Computed values

formula  case  method  remark  result
anatase (titanium dioxide)  Brᵢ migration, path: the lowest for long-range travel within one plane, charge -1  r2SCAN  not checked against measurements  Em 0.85 eV; migration volume (positive if pressure raises the barrier) -5.3 Å^3; slope of migration energy vs. tensile biaxial strain in the (001) plane -95 meV/%; lowest (signed) strain coefficient of the migration energy among orientations, under uniaxial tension along [100] -106 meV/%; max. dE_m/dε over orientations (uniaxial stress ∥ [100], tensile ε > 0) 29 meV/%
amorphous multicomponent oxide with In, Ga and Zn cations in a mole ratio of 5:1:6  O atom (neighbours Zn at 1.99 Å (which has 4 O), Zn at 2.02 Å (4 O), In at 2.11 Å (3 O), In at 2.19 Å (6 O); 3.36 Å from the defect) at an O vacancy holding one H (charge 0; as H on metal; the missing O was bonded to 2 In and 2 Zn; nearest metals In at 1.7 Å, In at 2.1 Å, Zn at 2.5 Å, Zn at 2.7 Å and Zn at 2.9 Å)  HSE06 on r²SCAN geometries  a learned potential made the glass; it may ionize in a larger cell; this form is never the stable one in HSE06  s-orbital spin population in the atom's PAW sphere 0.005 electrons; np↑ − np↓ within the atomic PAW sphere 0.058 electrons
Te-doped 2H-WSe₂ (P63/mmc, 6.25% of Se sites substituted, 2.0×10²¹ cm⁻³)  bulk layered host at its undoped r2SCAN+rVV10 lattice constants, regularly spaced neutral dopants, without spin-orbit effects  r²SCAN on r²SCAN+rVV10 geometries  not checked against measurements  conduction band velocity renormalization v/v_undoped at the nominal Fermi level for one electron per dopant (corrected for Brillouin-zone folding) 1.07; conduction-band spectral weight after unfolding, at the energy one electron per impurity atom would reach 96 %; proportion of conduction-band wavefunction weight on Te sites at EF assuming one electron per dopant 3.5 %; percentage contribution of the replaced atom to the undoped conduction band, at the level it would fill to if each dopant gave one electron 2.3 %
amorphous multicomponent oxide with In, Ga and Zn cations in a mole ratio of 1:4:1  O atom (bonded to 2 Ga and 1 Zn; 3.05 Å from the defect) at an O vacancy (charge +2; the missing O was bonded to 2 Ga and 1 Zn; nearest metals Ga at 2.1 Å, Ga at 2.4 Å, Ga at 2.8 Å, Ga at 3.0 Å and Zn at 3.2 Å)  LAK on r²SCAN geometries  such values missed their lab check; a learned potential made the glass  ¹⁷O quadrupolar coupling constant C_Q 5.44 MHz